First-principles data

1. Ta2Ru3CrN6 (C2/m): r2SCAN meta-GGA calculated density 11.06 g cm⁻³, nearest-neighbor distance averaged over all atoms 2.086 Å, cell parameter a 15.14 Å, unit cell dimension b 2.938 Å, unit-cell parameter c 5.407 Å, cell angle beta (conventional cell) 90.12 deg
2. Cu2ZnPbS2Se2 (P1): r2SCAN meta-GGA calculated density 5.806 g cm⁻³, nearest-neighbor distance averaged over all atoms 2.362 Å, cell parameter a 5.614 Å, unit cell dimension b 5.631 Å, unit-cell parameter c 6.880 Å, mean distance between the lead site and the 4 closest atoms 2.660 Å